Computed values

ScInAl$_2$N$_4$(11-20) surface (R-3m), 6.2 Å film; DFT (PBE); avg. NN distance r$_{NN}$ 1.956 Å; film thickness t from the outermost nuclear positions 5.079 Å; shortest interatomic distance 1.879 Å
ZrTiSi$_2$(010) surface (Pmn2$_1$), 20.1 Å film; DFT (PBEsol); avg. NN distance r$_{NN}$ 2.510 Å; film thickness t from the outermost nuclear positions 18.57 Å; shortest interatomic distance 2.399 Å
scheelite LuVO$_4$(001) surface, 5.5 Å film; DFT (r2SCAN); avg. NN distance r$_{NN}$ 1.799 Å; film thickness t from the outermost nuclear positions 4.535 Å; shortest interatomic distance 1.696 Å
baddeleyite-type TiO$_2$(001) surface, 5.0 Å film; DFT (r2SCAN); avg. NN distance r$_{NN}$ 1.818 Å; film thickness t from the outermost nuclear positions 4.201 Å; shortest interatomic distance 1.790 Å
γ''-NbNi$_3$(100) surface (I4/mmm), 7.2 Å film; DFT (PBEsol); avg. NN distance r$_{NN}$ 2.467 Å; film thickness t from the outermost nuclear positions 5.366 Å; shortest interatomic distance 2.444 Å
FeAs$_4$(001) surface (C2/c), 20.7 Å film; DFT (PBEsol) (remark: doubtful); avg. NN distance r$_{NN}$ 2.311 Å; film thickness t from the outermost nuclear positions 18.68 Å; shortest interatomic distance 2.207 Å
TaSnS$_4$ (P2/m), 2D sheet, 2 layers; PBE+D3(BJ); avg. NN distance r$_{NN}$ 2.486 Å; thickness between the outermost atoms 8.580 Å; average layer spacing d$_{avg}$ 5.668 Å
HfTiS$_4$ (P2/m), 2D sheet, 2 layers; r2SCAN+D3(BJ); avg. NN distance r$_{NN}$ 2.452 Å; thickness between the outermost atoms 8.684 Å; average layer spacing d$_{avg}$ 5.807 Å
WSiC$_2$(11-20) surface (P3m1), 7.8 Å film; DFT (PBE); avg. NN distance r$_{NN}$ 1.902 Å; film thickness t from the outermost nuclear positions 6.418 Å; shortest interatomic distance 1.818 Å
ZrB12 (Fm-3m), (001) surface, 3.7 Å film; DFT (PBEsol); avg. NN distance r$_{NN}$ 1.747 Å; film thickness t from the outermost nuclear positions 2.465 Å; shortest interatomic distance 1.646 Å
wurtzite GaSb (P63mc), (10-10) surface, 3.8 Å film; DFT (PBE); avg. NN distance r$_{NN}$ 2.659 Å; film thickness t from the outermost nuclear positions 2.066 Å; shortest interatomic distance 2.659 Å
Hf$_2$ZrC$_3$(001) surface (Immm), 4.9 Å film; DFT-LDA; avg. NN distance r$_{NN}$ 2.245 Å; film thickness t from the outermost nuclear positions 3.170 Å; shortest interatomic distance 2.219 Å
CdZnS$_2$(11-20) surface (P3m1), 3.9 Å film; DFT (PBEsol); avg. NN distance r$_{NN}$ 2.318 Å; film thickness t from the outermost nuclear positions 2.626 Å; shortest interatomic distance 2.235 Å
GaAl$_4$As$_5$(100) surface (Imm2), 8.1 Å film; DFT (PBE); avg. NN distance r$_{NN}$ 2.462 Å; film thickness t from the outermost nuclear positions 6.602 Å; shortest interatomic distance 2.448 Å
MnRhP$_4$(110) surface (P2/m), 7.3 Å film; DFT-LDA (remark: doubtful); avg. NN distance r$_{NN}$ 2.196 Å; film thickness t from the outermost nuclear positions 5.543 Å; shortest interatomic distance 2.144 Å
TiSb$_2$(101) surface (I4/mcm), 10.8 Å film; DFT (PBEsol); avg. NN distance r$_{NN}$ 2.792 Å; film thickness t from the outermost nuclear positions 9.405 Å; shortest interatomic distance 2.743 Å